Simulation summary

compound  experiment  theory  remark  result
CuAlSe$_{2}$(101) on top of CaF$_{2}$(111), coincidence cell 2  -  r²SCAN+rVV10 with HSE06 band edges  -  valence band step from CaF$_{2}$ to CuAlSe$_{2}$ 5.34 eV; conduction band step from CaF$_{2}$ to CuAlSe$_{2}$ -1.84 eV
LiNbO$_{2}$(0001) on top of KI(100)  -  r²SCAN+rVV10 with HSE06 band edges  -  valence band step from KI to LiNbO$_{2}$ 2.55 eV; conduction band step from KI to LiNbO$_{2}$ 0.195 eV
MgF$_{2}$(100) on top of hexagonal MoTe$_{2}$(0001)  -  r²SCAN+rVV10 with HSE06 band edges  -  valence band step from MoTe$_{2}$ to MgF$_{2}$ -5.94 eV; conduction band step from MoTe$_{2}$ to MgF$_{2}$ 2.48 eV
LiNbO$_{2}$(0001) on top of Bi$_{2}$Al$_{4}$O$_{9}$(010)  -  r²SCAN+rVV10 with HSE06 band edges  -  valence band step from Bi$_{2}$Al$_{4}$O$_{9}$ to LiNbO$_{2}$ 3.77 eV; conduction band step from Bi$_{2}$Al$_{4}$O$_{9}$ to LiNbO$_{2}$ 2.27 eV
InAs(100) on top of SnS$_{2}$(0001)  -  r²SCAN+rVV10 with HSE06 band edges  -  valence band step from SnS$_{2}$ to InAs 2.06 eV; conduction band step from SnS$_{2}$ to InAs 0.0716 eV
Ca$_{3}$BiN(110) on top of Si(110)  -  r²SCAN+rVV10 with HSE06 band edges  -  valence band step from Si to Ca$_{3}$BiN 0.560 eV; conduction band step from Si to Ca$_{3}$BiN 0.153 eV
InP(111)B on top of CaCd$_{2}$P$_{2}$(0001)  -  r²SCAN+rVV10 with HSE06 band edges  -  valence band step from CaCd$_{2}$P$_{2}$ to InP -0.805 eV; conduction band step from CaCd$_{2}$P$_{2}$ to InP -1.04 eV
Fd-3m Ge(110) on Pnma LaScO3(100)  -  r²SCAN+rVV10 with HSE06 band edges  -  valence band step from LaScO$_{3}$ to Ge 3.91 eV; conduction band step from LaScO$_{3}$ to Ge -1.25 eV
La$_{2}$O$_{2}$Te(101) on top of Cs$_{2}$S$_{3}$(110)  -  r²SCAN+rVV10 with HSE06 band edges  -  valence band step from Cs$_{2}$S$_{3}$ to La$_{2}$O$_{2}$Te 0.802 eV; conduction band step from Cs$_{2}$S$_{3}$ to La$_{2}$O$_{2}$Te 1.00 eV
MgO(100) on top of Ge(110), coincidence cell 4  the interface of Ge with MgO: valence band offset = 3.68 eV (Ge's edge is the higher, MgO film on n-type Ge(001), XPS core-level), conduction band offset = 3.48 eV (MgO's edge is the higher, from measured valence offset and band gaps 7.83 and 0.67 eV, XPS core-level)  r²SCAN+rVV10 with HSE06 band edges  -  valence band step from Ge to MgO -1.83 eV; conduction band step from Ge to MgO 4.19 eV
SrSnO$_{3}$(010) on top of GaAs(100), coincidence cell 2  -  r²SCAN+rVV10 with HSE06 band edges  -  valence band step from GaAs to SrSnO$_{3}$ -2.55 eV; conduction band step from GaAs to SrSnO$_{3}$ -0.281 eV
P-43m Cu3VS4(110) on F-43m SiC(110)  -  r²SCAN+rVV10 with HSE06 band edges  -  valence band step from SiC to Cu$_{3}$VS$_{4}$ 0.539 eV; conduction band step from SiC to Cu$_{3}$VS$_{4}$ 0.317 eV
Sb$_{2}$S$_{3}$(100) on top of SrTiO$_{3}$(100), coincidence cell 2  -  r²SCAN+rVV10 with HSE06 band edges  -  valence band step from SrTiO$_{3}$ to Sb$_{2}$S$_{3}$ 1.31 eV; conduction band step from SrTiO$_{3}$ to Sb$_{2}$S$_{3}$ -0.245 eV
CsAgO(101) on top of InSb(110)  -  r²SCAN+rVV10 with HSE06 band edges  -  valence band step from InSb to CsAgO -0.896 eV; conduction band step from InSb to CsAgO 1.62 eV
CaS(100) on top of Si(100), coincidence cell 3  -  r²SCAN+rVV10 with HSE06 band edges  -  valence band step from Si to CaS -2.08 eV; conduction band step from Si to CaS 0.199 eV
ScAlN$_{2}$(010) [wurtzite (10-10)] on top of SrTiO$_{3}$(110), coincidence cell 2  -  r²SCAN+rVV10 with HSE06 band edges  -  valence band step from SrTiO$_{3}$ to ScAlN$_{2}$ 1.02 eV; conduction band step from SrTiO$_{3}$ to ScAlN$_{2}$ 1.89 eV
R-3m RbTbSe2(10-14) on I-42d CdSnAs2(110)  -  r²SCAN+rVV10 with HSE06 band edges  4f levels left out  valence band step from CdSnAs$_{2}$ to RbTbSe$_{2}$ -0.705 eV; conduction band step from CdSnAs$_{2}$ to RbTbSe$_{2}$ 1.64 eV
ZnAl$_{2}$Te$_{4}$(100) on top of Si(100), coincidence cell 2  -  r²SCAN+rVV10 with HSE06 band edges  -  valence band step from Si to ZnAl$_{2}$Te$_{4}$ -0.502 eV; conduction band step from Si to ZnAl$_{2}$Te$_{4}$ 0.578 eV
trigonal La$_{2}$O$_{3}$(0001) on top of Ba$_{3}$P$_{14}$(011)  -  r²SCAN+rVV10 with HSE06 band edges  -  valence band step from Ba$_{3}$P$_{14}$ to La$_{2}$O$_{3}$ -1.10 eV; conduction band step from Ba$_{3}$P$_{14}$ to La$_{2}$O$_{3}$ 1.74 eV
TiS$_{3}$(10$\bar{1}$) on top of SrTiO$_{3}$(110)  -  r²SCAN+rVV10 with HSE06 band edges  -  valence band step from SrTiO$_{3}$ to TiS$_{3}$ 1.75 eV; conduction band step from SrTiO$_{3}$ to TiS$_{3}$ -0.499 eV
Fm-3m LiI(100) on F-43m ThNiSn(100)  -  r²SCAN+rVV10 with HSE06 band edges  -  valence band step from ThNiSn to LiI -2.52 eV; conduction band step from ThNiSn to LiI 2.21 eV
CaPtF$_{6}$(01$\bar{1}$2) on top of InGaSb$_{2}$(100) [zincblende (110)]  -  r²SCAN+rVV10 with HSE06 band edges  -  valence band step from InGaSb$_{2}$ to CaPtF$_{6}$ -4.27 eV; conduction band step from InGaSb$_{2}$ to CaPtF$_{6}$ 0.261 eV
La$_{2}$O$_{2}$S(0001) on top of Si(111), coincidence cell 3  -  r²SCAN+rVV10 with HSE06 band edges  -  valence band step from Si to La$_{2}$O$_{2}$S -2.13 eV; conduction band step from Si to La$_{2}$O$_{2}$S 0.838 eV
R-3m NaYS2(10-14) on I4/mmm Ba4As2O(001)  -  r²SCAN+rVV10 with HSE06 band edges  -  valence band step from Ba$_{4}$As$_{2}$O to NaYS$_{2}$ -1.62 eV; conduction band step from Ba$_{4}$As$_{2}$O to NaYS$_{2}$ 0.431 eV
SnTe(111) on top of TlInSe$_{2}$(100)  -  r²SCAN+rVV10 with HSE06 band edges  -  valence band step from TlInSe$_{2}$ to SnTe 1.20 eV; conduction band step from TlInSe$_{2}$ to SnTe 0.503 eV
SrN$_{2}$O$_{6}$(100) on top of KF(100)  -  r²SCAN+rVV10 with HSE06 band edges  -  valence band step from KF to SrN$_{2}$O$_{6}$ -1.94 eV; conduction band step from KF to SrN$_{2}$O$_{6}$ -4.55 eV
Cmcm Sr3Sn2O7(100) on I4mm BaSrTi2O6(110) [perovskite (100)]  -  r²SCAN+rVV10 with HSE06 band edges  -  valence band step from BaSrTi$_{2}$O$_{6}$ to Sr$_{3}$Sn$_{2}$O$_{7}$ -0.470 eV; conduction band step from BaSrTi$_{2}$O$_{6}$ to Sr$_{3}$Sn$_{2}$O$_{7}$ 0.355 eV
Ca$_{3}$WO$_{6}$(010) on top of Ge(110), coincidence cell 3  -  r²SCAN+rVV10 with HSE06 band edges  -  valence band step from Ge to Ca$_{3}$WO$_{6}$ -4.23 eV; conduction band step from Ge to Ca$_{3}$WO$_{6}$ -0.284 eV
I-43m Li3NbO4(100) on Amm2 BaTiO3(100)  -  r²SCAN+rVV10 with HSE06 band edges  -  valence band step from BaTiO$_{3}$ to Li$_{3}$NbO$_{4}$ -0.181 eV; conduction band step from BaTiO$_{3}$ to Li$_{3}$NbO$_{4}$ 1.79 eV
Pnma SrHfO3(001) on P42/mnm SnO2(100)  -  r²SCAN+rVV10 with HSE06 band edges  -  valence band step from SnO$_{2}$ to SrHfO$_{3}$ 0.290 eV; conduction band step from SnO$_{2}$ to SrHfO$_{3}$ 3.18 eV
F-43m BeSe(111)A on Pnma SrTa2O6(101)  -  r²SCAN+rVV10 with HSE06 band edges  -  valence band step from SrTa$_{2}$O$_{6}$ to BeSe 2.28 eV; conduction band step from SrTa$_{2}$O$_{6}$ to BeSe 0.813 eV
WSe$_{2}$(0001) on top of Ba$_{3}$P$_{2}$O$_{8}$(0001)  -  r²SCAN+rVV10 with HSE06 band edges  -  valence band step from Ba$_{3}$P$_{2}$O$_{8}$ to WSe$_{2}$ 0.756 eV; conduction band step from Ba$_{3}$P$_{2}$O$_{8}$ to WSe$_{2}$ -4.89 eV